First-principles data

formula & symmetry & system & method & remark & result \\
\hline
orthorhombic In$_2$SnO$_5$ & Cmcm & Sn interstitial & r2SCAN with HSE06 band edges & - & E(+2/+1) - E$_{VBM}$ 2.80 eV; E$_{CBM}$ - E(+2/+1) 0.12 eV; E(+1/0) - E$_{VBM}$ 2.89 eV; donor ionization energy (+1/0) 0.03 eV \\
weberite-type La$_3$TaO$_7$ & - & neutral vacant La site, site 8g at 0.23 0.3 0.25, La-rich & r2SCAN meta-GGA & - & ΔE$_f$ 12.31 eV \\
tetragonal HgCd$_3$Te$_4$(100) slab & P-4m2 & outermost layer HgCdTe$_2$, subsurface Cd$_2$Te$_2$, from the bulk band edges & r2SCAN+rVV10 & - & ionisation energy 5.42 eV \\
CeCu2Zn3 & P6/mmm & (10-10) face, outermost layer Cu, subsurface 2 Zn & r2SCAN meta-GGA & - & work function φ 4.04 eV \\
monoclinic Ba$_2$ZnSi$_2$O$_7$ & C2/c & substitutional P on the Si site, in the growth that favours it most & r2SCAN with HSE06 band edges & - & E$_f$(q = +1, E$_F$ = E$_{VBM}$) -2.87 eV; E$_f$(q = -1, E$_F$ = E$_{VBM}$) 7.30 eV \\
monoclinic CdZn$_2$S$_3$(010) slab & Cc & outermost layer CdZnS, subsurface S, from the bulk band edges & r2SCAN meta-GGA & - & ionisation energy 6.23 eV \\
monoclinic As$_2$S$_3$O$_{12}$(010) slab & P2$_1$/c & outermost layer O (out of AsO$_3$), subsurface SO (out of SO$_4$), O (out of SO$_3$), AsO$_2$ (out of AsO$_3$), half a layer of As$_2$O$_2$, O (out of AsO$_3$), SO, SO$_2$ (out of SO$_3$), 3 O (out of SO$_4$), SO$_4$, SO$_3$, SO, AsO$_2$ (out of AsO$_3$) and As$_2$O$_2$, from the bulk band edges & r2SCAN+rVV10 & - & ionisation energy 8.72 eV \\
α-Al$_2$O$_3$ & R-3c & C–vacancy complex ($\mathrm{C_{Al}}$–$\mathrm{Vac_{O}}$) & HSE06 hybrid DFT & C_Al–v_O can rearrange into a lower defect & metastable E(+2/+1) - E$_{VBM}$ 2.70 eV; metastable E$_{CBM}$ - E(+2/+1) 5.40 eV; metastable E(+1/0) - E$_{VBM}$ 4.69 eV; metastable donor ionization energy (+1/0) 3.42 eV \\
monoclinic ZnWO$_4$ & P2/c & substitutional Nb on the W site & r2SCAN with HSE06 band edges & further charges may be stable & unpaired electron count at charge +3 0.00; unpaired electron count at charge 0 1; unpaired electron count at charge -1 0.00 \\
cubic YGaF$_6$(110) slab & Fm-3m & outermost layer 2 F, subsurface YGaF$_2$, from the bulk band edges & HSE06 hybrid DFT & - & EA 2.81 eV \\
tetragonal CaMg$_3$SiN$_4$ & I4$_1$/a & substitutional Mn on the Mg site, site 16f at 0.02 0.09 0.06 & HSE06 hybrid DFT & - & E(+2/+1) - E$_{VBM}$ 0.60 eV; E$_{CBM}$ - E(+2/+1) 3.10 eV; E(+1/0) - E$_{VBM}$ 1.17 eV; donor ionization energy (+1/0) 2.53 eV; acceptor ionization energy (0/−1) 3.44 eV; E$_{CBM}$ - E(0/−1) 0.27 eV \\
monoclinic InGaZnO$_4$ & P2/m & Ga–Sn complex ($\mathrm{Ga_{Zn}}$–$\mathrm{Sn_{In}}$), an ordered alloy & HSE06 hybrid DFT & - & pairing energy (isolated defects minus complex) for Fermi energy at the valence band edge -0.33 eV; pairing energy (isolated defects minus complex) for Fermi energy at mid-gap -0.33 eV; pairing energy (isolated defects minus complex) for Fermi energy at the conduction band edge -0.33 eV; pairing energy (isolated defects minus complex) for neutral defects -0.33 eV \\
4H-SiC & P6$_3$mc & Al–Ge complex ($\mathrm{Al_{Si}}$–$\mathrm{Ge_{Si}}$) & HSE06 hybrid DFT & - & pairing energy (isolated defects minus complex) for Fermi energy at the valence band edge 0.00 eV; pairing energy (isolated defects minus complex) for Fermi energy at mid-gap -0.05 eV; pairing energy (isolated defects minus complex) for Fermi energy at the conduction band edge -0.05 eV; pairing energy (isolated defects minus complex) for neutral defects 0.00 eV \\
rhombohedral MgZnSeS & R3m & substitutional Li on the Mg site, in the growth that favours it most & r2SCAN with HSE06 band edges & further charges may be stable & midgap formation energy -0.06 eV \\
monoclinic AgZnInSe$_3$ & Cm & vacant In site, in the growth that favours it most & r2SCAN+rVV10 with HSE06 band edges & further charges may be stable & E$_f$(q = +1, E$_F$ = E$_{VBM}$) 2.19 eV; E$_f$(q = -1, E$_F$ = E$_{VBM}$) 2.61 eV; E$_f$(q = -2, E$_F$ = E$_{VBM}$) 2.79 eV; E$_f$(q = -3, E$_F$ = E$_{VBM}$) 3.88 eV \\
tetragonal CaPdAgGe$_2$(001) slab & I-4m2 & outermost layer half a layer of Ge, subsurface Ca & r2SCAN meta-GGA & - & work function φ 4.07 eV \\
Ag2PO3F & C2/c & N on O's site, site 8f at 0.18 0.34 0.32, in the growth that favours it most & r2SCAN with HSE06 band edges & further charges may be stable & midgap formation energy 3.80 eV \\
monoclinic HfO$_2$ & P2$_1$/c & Y–Li complex ($\mathrm{Y_{Hf}}$–$\mathrm{Li_{i}}$) & r2SCAN meta-GGA & - & pairing energy (isolated defects minus complex) for ($\mathrm{Y_{Hf}}$-$\mathrm{Li_{i}}$)$^{0}$ from $\mathrm{Y_{Hf}}^{-1}$ + $\mathrm{Li_{i}}^{+1}$ 0.30 eV \\
monoclinic Tm$_4$O$_4$(BO$_3$)Cl & P2$_1$/c & substitutional Eu on the Tm site, site 4e at 0.32 0.61 0.78, in the growth that favours it most & r2SCAN with HSE06 band edges & - & midgap formation energy 0.13 eV \\
C17H10AgF5N4O2 & P-1 & S on F's site, site 2i at 0.39 0.67 0.2, in equilibrium with the phases into which the crystal would decompose & r2SCAN+rVV10 with HSE06 band edges & - & E$_f$(q = +1, E$_F$ = E$_{VBM}$) 1.38 eV; E$_f$(q = 0, E$_F$ = E$_{VBM}$) 1.63 eV; E$_f$(q = -1, E$_F$ = E$_{VBM}$) 3.39 eV \\
Li3Ba2TaN4 & C2/c & (001) surface, ending in Li over BaN & r2SCAN meta-GGA & - & E$_{surf}$ 0.92 J m-2 \\
orthorhombic MgHg$_2$S$_3$(100) slab & Imm2 & outermost layer MgHg$_2$S$_3$, subsurface MgHg$_2$S$_3$ & r2SCAN+rVV10 & - & out-of-plane displacement of outer magnesium atoms (positive away from the slab centre) -0.41 Å; out-of-plane displacement of outer mercury atoms (positive away from the slab centre) -0.48 Å \\
chalcopyrite GaAlAs$_2$(110) slab & I-42d & outermost layer GaAlAs$_2$, subsurface GaAlAs$_2$, from the bulk band edges & HSE06 hybrid DFT & - & ionisation energy 5.55 eV \\
baddeleyite-type TiO$_2$ & P2$_1$/c & substitutional Er on the Ti site & r2SCAN with HSE06 band edges & - & no-phonon line energy for electron trapping by the defect in charge state 0 3.41 eV; relaxation energy for electron capture in charge state 0 0.94 eV; average phonon energy ⟨ħω⟩ for electron trapping at a defect of charge 0 57 meV; Huang–Rhys factor S (lower bound, electron capture, q = 0) 16.5; classical NMP barrier (e⁻ capture, initial charge state 0) 1.62 eV; E$_{em}$ (radiative e⁻ capture, initial charge 0) 2.47 eV \\